DFT results

formula  symmetry  case  theory  remark  result
gaseous CuI2  -  -  PBE0-D3(BJ)  spin-orbit coupling is treated only roughly  r(Cu-I) between the central atom and the ligand 2.361 Å; partial charge on the central Cu from IAO population analysis 0.69 e; atoms-in-molecules (AIM) charge of the central Cu atom 0.52 e
N occupying the oxygen site in amorphous 2:3:1 In-Ga-Zn oxide  -  at an O site originally bonded to Ga at 1.87 Å, Ga at 2.04 Å, In at 2.26 Å, In at 2.41 Å, Fermi level at the conduction band minimum, against ½N2 and ½O2  DD-PBE0  a learned potential made the glass; not checked against measurements, and a related check on crystals missed; a single hole may be bound too weakly; one site in one model; may include the glass's own relaxation  defect formation energy, q = 0 4.77 eV
BN  F-43m  interstitial H, neutral, 1 unpaired electron, 1e20 defects/cm³  PBEsol (partly with r2SCAN force constants) + T-matrix and Boltzmann transport  the same calculation in r2SCAN missed its lab check; leaves out scattering by the defect's spin or reorientation; from a small supercell, whose images affect the defect strongly  lattice thermal conductivity (LTC) at T = 200 K 1140 W/m-K; lattice thermal conductivity (LTC) at T = 400 K 428 W/m-K; lattice thermal conductivity (LTC) at T = 600 K 320 W/m-K
α-cristobalite SiO2(101) with 4.9 single silanols per nm²  -  reaction O-H* + SiH2(NEt2)2 → O-SiH2(NEt2)* + HNEt2 (first ligand exchange), 1.63 nm² cell  rev-vdW-DF2//r2SCAN+rVV10  r2SCAN+rVV10 missed its lab check on barriers  ΔE‡ (from the adsorbed state) 0.30 eV; TS energy vs. separated reactants -0.66 eV; backward barrier from the adsorbed products 0.60 eV; maximum uphill energy along the full pathway through desorption, from any state to any later one 0.36 eV
a-HfO₂ with a surface OH coverage of 6.7 per nm²  -  HfI4 adsorbed on a full inhibitor layer of butanethiol (bound by BuSH + OH* → C4H9S* + H2O; 3.3 per nm²), 1.19 nm² cell  HSE06-D3(BJ)//r2SCAN+rVV10  not checked against measurements; includes a rearrangement of the surface; one patch of a glass that a learned potential made  molecular adsorption energy (negative if bound) -1.68 eV
amorphous multicomponent oxide with In, Ga and Zn cations in a mole ratio of 4:1:1  -  Ga atom (neighbours O at 1.80, 1.84 and 1.85 Å; nearest metal Zn at 2.76 Å; 1.69 Å from the defect) with the most spin in its sphere at an O vacancy (charge +1; the missing O was bonded to 1 In, 1 Ga and 2 Zn; nearest metals Ga at 1.7 Å, Zn at 2.3 Å, In at 2.4 Å, Zn at 2.5 Å and Zn at 3.3 Å)  LAK on r2SCAN geometries  a learned potential made the glass; it may ionize in a larger cell; this form is never the stable one in HSE06  spin-up minus spin-down s-electron count in the atomic PAW sphere 0.069 electrons; np↑ − np↓ within the atomic PAW sphere 0.081 electrons; on-site d spin population (PAW sphere) 0.010 electrons
the gas-phase reaction Hf(CH3O)(MeCp)2(CH3) + cyclo[OSiH2OSiH2] → Hf(OSiH2OSiH2OCH3)(MeCp)2(CH3)  -  second reactant: a molecular model of a siloxane ring of two Si; surface modeled: silica  transition-state theory with Eckart tunneling on PW6B95-D3(BJ)//ωB97X-D3(BJ)  not checked against measurements; in ωB97M-V at 300 °C it's limited by collisions, so only an upper bound; overstated, as the saddle lies below the reactants  log10 of the bimolecular rate constant in cm³/(molecule·s) at 100 °C (high-pressure limit) -9.6; log10 of the bimolecular rate constant in cm³/(molecule·s) at 200 °C (high-pressure limit) -9.5; log10 of the bimolecular rate constant in cm³/(molecule·s) at 300 °C (high-pressure limit) -9.5; log10 of the bimolecular rate constant in cm³/(molecule·s) at 400 °C (high-pressure limit) -9.6
Ti-doped polar orthorhombic ZrO₂ (Pca2₁) with Ti on 6.25% of cation sites  -  (001) film at +3% biaxial strain, one quasi-random Zr30Ti2O64 cell, uniform polarization reversal through the tetragonal structure  r2SCAN+rVV10  not checked against measurements; the tetragonal structure is no minimum here, so the path may pass by others  energy difference between the reversed and initial states at fixed dopant positions 4.0 meV per formula unit; Ps = ΔP/2 along the c axis 35.6 μC/cm²
an adlayer of NO on Mo/Si-terminated tetragonal MoSi2(110)  -  1.25 nm² cell  RPBE//rev-vdW-DF2  not checked against measurements  integral adsorption energy per adsorbate at 2.4 nm⁻² (negative if bound) -2.37 eV; integral adsorption energy per adsorbate at 5.6 nm⁻² (negative if bound) -2.00 eV; integral adsorption energy per adsorbate at 8.0 nm⁻² (negative if bound) -1.70 eV; integral adsorption energy per adsorbate at 8.8 nm⁻² (negative if bound) -1.56 eV; integral adsorption energy per adsorbate at 9.6 nm⁻² (negative if bound) -1.45 eV
the gas-phase oxidative addition IrCp + SiH4 → IrH(SiH3)Cp  -  -  ωB97M-V//ωB97X-D3(BJ)  this method missed its lab check on transition metals' reaction enthalpies; strong spin-orbit coupling is left out  ΔrH(298 K) -294.1 kJ/mol; reaction free energy ΔG at 100 °C and 1 bar -235.7 kJ/mol; reaction free energy ΔG at 200 °C and 1 bar -219.9 kJ/mol; reaction free energy ΔG at 300 °C and 1 bar -204.2 kJ/mol; reaction free energy ΔG at 400 °C and 1 bar -188.7 kJ/mol
gas-phase dissociative ionization e⁻ + Ru(CO)2(CNMe) → Ru(CO)(CNMe) + CO⁺ + 2 e⁻  -  CNMe: methyl isocyanide  B2GP-PLYP-D3(BJ)//ωB97X-D3(BJ)  not checked against measurements; a ground state's spin is unsure  0 K thermochemical threshold energy 15.96 eV
clean Mo(110)  -  Mo(CO)6 adsorbed on a full inhibitor layer of isopropanol (bound by iPrOH → C3H7O* + ½ H2; 3.9 per nm²), 1.54 nm² cell  r2SCAN+rVV10  not checked against measurements  molecular adsorption energy (negative if bound) -0.36 eV